OFR2 predicts that CoPt₃Ni₄ (space group P4/mmm, #123) has a D(E) averaged from about 0.4 eV below to about 0.4 eV above EF of 1.296 states/eV per atom, a spin polarization near the Fermi level of -48.13 % and a maximum atom-resolved spin moment of 1.872 μB. TASK gives a (100) slab of SrAl₂Te₄ (thickness: approx. 12 Å, indexing: ordered cell, substitution: Se for outermost Te) a CBM depth below vacuum of 2.35 eV. PET-MAD-S 1.6 (machine-learned potential) predicts that a neutral Hf vacancy (site 1 of 2) in Hf3ZrRu4 (space group Pmmm) (32-atom cell, from the pure elements) has an E_form of 4.02 eV. DFT-r2SCAN gives the (100) surface of Zn5S3Se2 (space group Imm2) (7.7 Å film) a mean nearest-neighbor separation of 2.305 angstrom, a slab thickness between the outermost nuclei of 6.386 angstrom and a separation of the closest pair of atoms of 2.256 angstrom. SevenNet-l3i5 (machine-learned potential) gives S replacing O (next to 1 Te) in Bi₆TeO₁₂ (space group R3̄, #148) (1/24 substitution) a substitution energy E_sub of 2.37 eV. PBEsol+DMFT gives the (100) surface of La4CoBi2 (space group I4/mmm) (7.4 Å film) a max. long-lived d moment (PM state) of 0.107 μB, a maximum short-time (τ = 0) d-shell moment of 1.404 μB and a quasiparticle mass enhancement 1/Z of 1.033. MGGAC predicts that a neutral H interstitial in Ni5InTe (space group P4/mmm) (28-atom cell) has a D(E) averaged from about 0.4 eV below to about 0.4 eV above EF of 0.581 states/eV per atom. DFT-PBEsol predicts that Y substituting for Hf in HfNbTi3C5 (space group I4mm) (1 in 5) has a substitution energy E_sub of 2.49 eV. DFT-r2SCAN gives a neutral Al antisite on the Au site (next to 4 Al and 8 Pd) in Pd₄Au₃Al (space group I4/mmm, #139) (supercell of 32 atoms) a D(E) averaged from about 0.4 eV below to about 0.4 eV above EF of 0.271 states/eV per atom. DFT-PBEsol gives a neutral In vacancy in In₄Sn₅ (space group I4/mmm, #139) (supercell size: 27 atoms, chemical potential limit: In-rich) an E_form of 0.47 eV. DFT-r2SCAN predicts that Ba₂Sr₂P₂O (space group I4/mmm, #139) has a lattice parameter a of 4.876 angstrom, a c-axis length of 16.79 angstrom, a crystal density of 4.391 g/cc, a mean nearest-neighbor separation of 2.812 angstrom and a separation of the closest pair of atoms of 2.438 angstrom. r2SCAN+D3(BJ) predicts that Ti₂PdS₆ (space group P1̄, #2) (remark: doubtful) has a reciprocal of the direction-averaged inverse hole effective mass of 1.071 m₀. DFT-HSE06 predicts that a 2D slab of WSe₂ has an ionization potential (IP) of 5.44 eV. DFT-r2SCAN gives a neutral Zn antisite on the Pd site (next to 2 Hf, 4 Pd and 6 Zn) in HfPd₆Zn₅ (space group Cmmm, #65) (supercell of 36 atoms) an average outward breathing displacement of the defect's nearest neighbours of -0.004 angstrom and a largest displacement of a host atom of 0.057 angstrom. DFT-PBEsol gives Hg₂Zn₃Se₄Te (space group Imm2, #44) a formation energy from the elements of -0.42 eV/atom. DFT-r2SCAN gives Ru replacing W in delta-WN (1/18 substitution) a lattice parameter a of 2.856 angstrom, a c-axis length of 2.915 angstrom, an avg. dopant–NN distance (6 neighbors) of 2.356 angstrom and a relative change in mean atomic volume of 0.464 %. PET-OMat-S (machine-learned potential) gives MgHgZnTe₃ (space group Imm2, #44) a mean atomic volume of 33.5 Å³/atom. r2SCAN+D3(BJ) gives a 2D slab of InSbSe (space group Cm, #8) (2L) a calculated minimum vertical band gap of 1.433 eV. DFT-r2SCAN predicts that HfAu₅(010) surface (space group C2/m, #12) (thickness t = 7.9 Å) has a mean nearest-neighbor separation of 2.810 angstrom, a slab thickness between the outermost nuclei of 6.038 angstrom and a separation of the closest pair of atoms of 2.754 angstrom. mBEEF predicts that Fe replacing vanadium in L12 VPd₃ (1/8 substitution) (remark: doubtful) has a total spin magnetic moment of the cell of 15.37 μB. optB88-vdW gives Rh₅Pt₃ (space group P4/mmm, #123) a D(E) averaged from about 0.2 eV below to about 0.2 eV above EF of 1.694 states/eV per atom. DFT-HSE06 predicts that La₅AgZn₄(110) surface (space group P4/mmm, #123) (thickness t = 5.3 Å) (remark: doubtful: the cells may differ in a second way, such as a distortion that only some of them made, so their differences needn't come from the stated change) has a D(E) averaged from about 0.2 eV below to about 0.2 eV above EF of 1.144 states/eV per atom. DFT-HSE06 predicts that CuPS(010) surface (space group Pnma, #62) (thickness t = 5.3 Å) has a CBM depth below vacuum of 3.35 eV. HSE06+D3(BJ) predicts that a 2D slab of WReSe₄ (space group Pmmn, #59) (3L) has a calculated band gap Eg of 0.00 eV.